Calculated properties

DFT-r2SCAN gives Ag2RbCs2F7 (#139) a per-atom electron population of the occupied Cs(5p) states of 5.9, a centre of gravity of the occupied Cs 5p states with respect to the Fermi energy of -6.90 eV, a per-atom electron population of the occupied Rb(4p) states of 6.0, a centre of gravity of the occupied Rb 4p states with respect to the Fermi energy of -9.14 eV, a per-atom electron population of the occupied Ag(4d) states of 9.4 and a centre of gravity of the occupied Ag 4d states with respect to the Fermi energy of -2.83 eV.
r2SCAN+rVV10 gives Cd3(CO3)(SeO3)(OH)2 (#62) a per-atom electron population of the occupied Cd(4d) states of 10, an occupied Cd 4d band center relative to the valence band maximum of -6.06 eV, a per-atom electron population of the occupied H(1s) states of 0.3, an occupied H 1s band center relative to the valence band maximum of -5.45 eV, a per-atom electron population of the occupied C(2p) states of 1.4 and an occupied C 2p band center relative to the valence band maximum of -6.06 eV.
DFT-r2SCAN predicts that ScNiLaS3 (#11) has a per-atom electron population of the occupied La(5d) states of 1.9, a per-atom electron population of the occupied La(4f) states of 0.2, a centre of gravity of the occupied La 4f states with respect to the Fermi energy of -2.70 eV, a per-atom electron population of the occupied Ni(3d) states of 8.9, a centre of gravity of the occupied Ni 3d states with respect to the Fermi energy of -1.71 eV and a per-atom electron population of the occupied Sc(3d) states of 1.8.
DFT-r2SCAN gives Sn3AgZr5 (#193) a per-atom electron population of the occupied Zr(4d) states of 3.1, a centre of gravity of the occupied Zr 4d states with respect to the Fermi energy of -1.67 eV, a per-atom electron population of the occupied Ag(4d) states of 9.7, a centre of gravity of the occupied Ag 4d states with respect to the Fermi energy of -5.40 eV, a per-atom electron population of the occupied Sn(5s) states of 1.3 and a centre of gravity of the occupied Sn 5s states with respect to the Fermi energy of -7.85 eV.
DFT-r2SCAN gives SnAu2Er2 (#136) a per-atom electron population of the occupied Er(5d) states of 2.2, a centre of gravity of the occupied Er 5d states with respect to the Fermi energy of -2.97 eV, a per-atom electron population of the occupied Au(5d) states of 9.5, a centre of gravity of the occupied Au 5d states with respect to the Fermi energy of -5.42 eV, a per-atom electron population of the occupied Sn(5s) states of 1.5 and a centre of gravity of the occupied Sn 5s states with respect to the Fermi energy of -7.57 eV.
DFT-r2SCAN predicts that Hf2Co2Si (Cmmm) has a per-atom electron population of the occupied Hf(5d) states of 3.1, a centre of gravity of the occupied Hf 5d states with respect to the Fermi energy of -2.59 eV, a per-atom electron population of the occupied Co(3d) states of 7.9, a centre of gravity of the occupied Co 3d states with respect to the Fermi energy of -2.20 eV, a per-atom electron population of the occupied Si(3p) states of 3.0 and a centre of gravity of the occupied Si 3p states with respect to the Fermi energy of -3.41 eV.
r2SCAN+rVV10 predicts that C14H14N2O3 (#2) has a per-atom electron population of the occupied C(2p) states of 2.7, an occupied C 2p band center relative to the valence band maximum of -5.28 eV, a per-atom electron population of the occupied H(1s) states of 0.7, an occupied H 1s band center relative to the valence band maximum of -5.85 eV, a per-atom electron population of the occupied O(2p) states of 4.6 and an occupied O 2p band center relative to the valence band maximum of -3.39 eV.
DFT-r2SCAN predicts that CrNa3N3 (#36) has a per-atom electron population of the occupied Cr(3d) states of 4.3, an occupied Cr 3d band center relative to the valence band maximum of -3.60 eV, a per-atom electron population of the occupied N(2p) states of 4.2 and an occupied N 2p band center relative to the valence band maximum of -2.34 eV.